First-principles data

[PBE0-D3(BJ)/SMD//B3LYP-D4 with no outer waters] displacement of H₂O from [Co(C₃H₄N₂)(H₂O)₅]³⁺ by C₃H₄N₂ to form [Co(C₃H₄N₂)₂(H₂O)₄]³⁺ in aqueous solution, ligand, in any protonation state: imidazole (remark: the same calculation in ωB97M-V/SMD missed its lab check; the method's mean absolute error on like measurements is 10.0 log units; a species may have a lower form): log10 of the binding constant at 25 °C = 10.9
[PBE0-D3(BJ)/SMD//B3LYP-D4 with no outer waters] displacement of H₂O from [In(C₆H₅N₃)(H₂O)₅]³⁺ by C₆H₅N₃ to form [In(C₆H₅N₃)₂(H₂O)₄]³⁺ in aqueous solution, ligand, in any protonation state: benzotriazole (remark: the same calculation in ωB97M-V/SMD missed its lab check; the method's mean absolute error on like measurements is 10.0 log units): log10 of the binding constant at 25 °C = 1.7
[r2SCAN-D4/SMD//B3LYP-D4 with no outer waters] reaction [Co(H₂O)₆]²⁺ + C₄H₅NO₄²⁻ ⇌ [Co(C₄H₅NO₄)(H₂O)₃] + 3 H₂O in aqueous solution, ligand, in any protonation state: L-aspartate (remark: the same calculation in ωB97M-V/SMD missed its lab check; the method's mean absolute error on like measurements is 10.1 log units): log10 of the binding constant at 25 °C = 20.9
[PBE0-D3(BJ)/SMD//B3LYP-D4 with no outer waters] the aqueous equilibrium [Rh(H2O)6]³⁺ + C2H3O2⁻ ⇌ [Rh(C2H3O2)(H2O)5]²⁺ + H2O, ligand, in any protonation state: acetate (remark: the same calculation in ωB97M-V/SMD missed its lab check; the method's mean absolute error on like measurements is 10.0 log units): log10 of the binding constant at 25 °C = 18.7
[PBE0-D3(BJ)/SMD//B3LYP-D4 with 12 explicit outer waters] the aqueous equilibrium [Ru(C5H7O2)(H2O)4]²⁺ + C5H7O2⁻ ⇌ [Ru(C5H7O2)2(H2O)2]⁺ + 2 H2O, ligand, in any protonation state: acetylacetonate (remark: the same calculation in ωB97M-V/SMD missed its lab check; the method's mean absolute error on like measurements is 3.3 log units): log10 of the binding constant at 25 °C = 14.8
[PBE0-D3(BJ)/SMD//B3LYP-D4 with no outer waters] binding of F⁻ to [CeF₂(H₂O)₇]²⁺ in water to give [CeF₃(H₂O)₅]⁺ and 2 H₂O (remark: the same calculation in ωB97M-V/SMD missed its lab check; the method's mean absolute error on like measurements is 10.0 log units): log10 of the binding constant at 25 °C = 26.2
[ωB97M-V/SMD//B3LYP-D4 with no outer waters] solution equilibrium [Ce(H₂O)₈]^3+ + C₂H₆O₂ <=> [Ce(C₂H₆O₂)(H₂O)₆]^3+ + 2 H₂O with water as the solvent, ligand, in any protonation state: ethylene glycol (remark: this method missed its lab check; the method's mean absolute error on like measurements is 9.3 log units): log10 of the binding constant at 25 °C = 0.0, standard Gibbs energy of reaction at 25 °C = -0.2 kJ/mol
[LC-ωPBE-D3(BJ)/SMD//B3LYP-D4 with no outer waters] aqueous equilibrium [Zn(C2H4NO2)2(H2O)2] + C2H4NO2⁻ ⇌ [Zn(C2H4NO2)3]⁻ + 2 H2O, ligand, in any protonation state: glycinate (remark: the same calculation in ωB97M-V/SMD missed its lab check; the method's mean absolute error on like measurements is 10.4 log units): log10 of the binding constant at 25 °C = 9.7
[ωB97M-V/SMD//B3LYP-D4 with no outer waters] aqueous equilibrium [Hg(SO4)(H2O)5] + SO4²⁻ ⇌ [Hg(SO4)2(H2O)4]²⁻ + H2O, ligand, in any protonation state: sulfate (remark: this method missed its lab check; the method's mean absolute error on like measurements is 9.3 log units): log10 of the binding constant at 25 °C = 7.3, standard Gibbs energy of reaction at 25 °C = -41.5 kJ/mol
[ωB97M-V/SMD//B3LYP-D4 with 12 explicit outer waters] ligand substitution [Cu(H₂O)₆]²⁺ + C₁₀H₈N₂ ⇄ [Cu(C₁₀H₈N₂)(H₂O)₄]²⁺ + 2 H₂O in aqueous medium, ligand, in any protonation state: 2,2′-bipyridine (remark: this method missed its lab check; the method's mean absolute error on like measurements is 2.5 log units): log10 of the binding constant at 25 °C = 12.8, standard Gibbs energy of reaction at 25 °C = -73.1 kJ/mol
[PBE0-D3(BJ)/SMD//B3LYP-D4 with 12 explicit outer waters] displacement of H₂O from [Bi(C₂H₈N₂)(H₂O)₅]³⁺ by C₂H₈N₂ to form [Bi(C₂H₈N₂)₂(H₂O)₄]³⁺ in aqueous solution, ligand, in any protonation state: ethylenediamine (remark: the same calculation in ωB97M-V/SMD missed its lab check; the method's mean absolute error on like measurements is 3.3 log units; a structure keeps a stray imaginary mode): log10 of the binding constant at 25 °C = 8.1
[LC-ωPBE-D3(BJ)/SMD//B3LYP-D4 with no outer waters] the aqueous equilibrium [Bi(C2H3N3)(H2O)7]³⁺ + C2H3N3 ⇌ [Bi(C2H3N3)2(H2O)6]³⁺ + H2O, ligand, in any protonation state: 1,2,4-triazole (remark: the same calculation in ωB97M-V/SMD missed its lab check; the method's mean absolute error on like measurements is 10.4 log units): log10 of the binding constant at 25 °C = 0.9
[r2SCAN-D4/SMD//B3LYP-D4 with 12 explicit outer waters] displacement of one H₂O from [Au(C₂H₃N₃)(OH)] by C₂H₂N₃⁻ to yield [Au(C₂H₂N₃)₂]⁻ in water, ligand, in any protonation state: 1,2,4-triazole (remark: the same calculation in ωB97M-V/SMD missed its lab check; the method's mean absolute error on like measurements is 2.9 log units): log10 of the binding constant at 25 °C = 12.2
[ωB97M-V/C-PCM//B3LYP-D4 with no outer waters] ligand substitution [Hg(C₃H₄N₂)(H₂O)₅]²⁺ + C₃H₄N₂ ⇄ [Hg(C₃H₄N₂)₂(H₂O)₂]²⁺ + 3 H₂O in aqueous medium, ligand, in any protonation state: pyrazole (remark: the same calculation in ωB97M-V/SMD missed its lab check): log10 of the binding constant at 25 °C = 5.9
[PBE0-D3(BJ)/SMD//B3LYP-D4 with no outer waters] [Hg(H₂O)₆]²⁺ + C₆H₅N₃ ⇌ [Hg(C₆H₅N₃)(H₂O)₅]²⁺ + H₂O in water, ligand, in any protonation state: benzotriazole (remark: the same calculation in ωB97M-V/SMD missed its lab check; the method's mean absolute error on like measurements is 10.0 log units): log10 of the binding constant at 25 °C = 3.4
[r2SCAN-D4/SMD//B3LYP-D4 with 12 explicit outer waters] displacement of H₂O from [Ir(H₂O)₆]³⁺ by C₂H₃N₃ to form [Ir(C₂H₃N₃)(H₂O)₅]³⁺ in aqueous solution, ligand, in any protonation state: 1,2,4-triazole (remark: the same calculation in ωB97M-V/SMD missed its lab check; the method's mean absolute error on like measurements is 2.9 log units): log10 of the binding constant at 25 °C = 12.4